First-principles data

formula, case, theory, remark, result
otherwise pristine 2×1-reconstructed silicon (001) surface, "band of the Si-Cl stretch of Cl bonded to Si (mixed with the motion of the slab's own bonds; one mode per cell) at the reacting site before the step Cl* + H* → HCl(g) (at neighbouring atoms of two dimers in one row (Si-Cl and Sn-H)), simulation cell of 2.4 nm²", rev-vdW-DF2, not checked against measurements, infrared band strength per cell for out-of-plane polarisation 27 km/mol
β-Si₃N₄(0001) with surface densities of 6.0 nm⁻² for NH₂ and 6.0 nm⁻² for NH, "band of the twist of NH2 bonded to Hf and Si (mixed with the wag of NH2 bonded to Hf and Si; the higher in wavenumber of 2 such; one mode per cell) at the reacting site after the step N-HfCl3* + NH3 → N-HfCl2(NH2)* + HCl (earlier: HfCl4 binds at N-H and loses Cl as HCl), simulation cell of 1.5 nm²", DFT (PBEsol), "not checked against measurements; the product may have lower forms; rough, from few k-points", "infrared band strength per cell, summed over the two in-plane axes 220 km/mol"
H-terminated Ge(111), "band of the antisymmetric As-H stretch of AsH2 bonded to Ge (one mode per cell) at the reacting site after the step AsH3(g) + H* → AsH2* + H2(g) (at a surface Ge atom), simulation cell of 1.2 nm²", DFT (PBEsol), not checked against measurements; the product may have lower forms, infrared band strength per cell for out-of-plane polarisation 0.0 km/mol
"bare α-quartz SiO2(0001), closed by siloxane bridges", "band of the Si-O stretch of O bonded to Hf and Si (mixed with the motion of the slab's own bonds; one mode per cell) at the reacting site after the step HfCl4 → HfCl3* + Cl*, simulation cell of 1.4 nm²", rev-vdW-DF2, not checked against measurements; the product may have lower forms, infrared band strength per cell for out-of-plane polarisation 200 km/mol
bare AlN(10-10), "band of the rock of CH3 bonded to Si (the 3rd highest in wavenumber of 3 such; one mode per cell) at the reacting site after the step SiMe3(NMe2) → SiMe3* + NMe2*, simulation cell of 0.9 nm²", DFT (PBEsol), not checked against measurements; the product may have lower forms, infrared band strength per cell for out-of-plane polarisation 0.0 km/mol
hydroxyl-terminated monoclinic HfO₂(1̄11) with 2.3 terminal and 2.3 bridged OH per nm², "band of the bend of OH bonded to two Hf (the 4th highest in wavenumber of 4 such; one mode per cell) at the reacting site after the step O-H* + SiMe3(NMe2) → O-SiMe3* + HNMe2, simulation cell of 1.3 nm²", rev-vdW-DF2, not checked against measurements; the product may have lower forms, infrared band strength per cell for out-of-plane polarisation 28 km/mol
hydroxylated α-Al₂O₃(0001) (15.3 bridging OH/nm²), "band of the bend of OH bonded to two Al (the 2nd highest in wavenumber of 3 such; one mode per cell) at the reacting site before the step O-H* + HfCl4 → O-HfCl3* + HCl, simulation cell of 1.4 nm²", r2SCAN+rVV10, "not checked against measurements; less sure, as it couples to atoms that were held", infrared band strength per cell for out-of-plane polarisation 0.0 km/mol